Q: What does r2SCAN-D4//ωB97X-D3(BJ) give for gaseous WOCl (name: chlorooxotungsten) (remark: the doublet is spin-contaminated, so the true gap may differ much)?
A: The electronic energy of the doublet relative to the quartet is 0.37 eV.

Q: What does r2SCAN-D4//ωB97X-D3(BJ) give for gaseous RhF4 (name: rhodium tetrafluoride)?
A: The electronic energy of the doublet relative to the quartet is 0.97 eV.